Li9Cr2N7 (space group C2) was studied in r2SCAN, where its density equals 2.55 g/cm³ and its cohesive energy equals 3.70 eV/atom. Within r2SCAN, Y2Co2I (space group P63/mmc) is found to have a density of 5.99 g/cm³, an energy above competing phases of -25 meV/atom, a cohesive energy of 4.38 eV/atom and a states at Fermi level of 0.38 per eV per atom. Hg4SO4 (space group C222) was studied in r2SCAN, where its density equals 7.62 g/cm³, its energy above competing phases equals 67 meV/atom and its cohesive energy equals 2.55 eV/atom. CaTm2Se4 (space group P2/m) was studied in r2SCAN+rVV10, where its density equals 6.07 g/cm³ and its energy above competing phases equals 12 meV/atom. In the lab, CaTm2Se4 (rhombohedral) shows a density of 5.99 g/cm³ (X-ray). TmOI (space group P4/nmm) was studied in PBE, where its density equals 6.62 g/cm³ and its energy above competing phases equals -80 meV/atom. LiHfPtIn (space group F-43m) was studied in PBE, where its density equals 11.90 g/cm³, its energy above competing phases equals -17 meV/atom and its cohesive energy equals 4.69 eV/atom. Within r2SCAN+U, Ca2AlVO5 (space group Cm) is found to have a density of 3.67 g/cm³ and an energy above competing phases of -11 meV/atom. Mn2MoO4 (space group Fd-3m) was studied in r2SCAN, where its density equals 5.38 g/cm³, its energy above competing phases equals 193 meV/atom and its cohesive energy equals 5.18 eV/atom.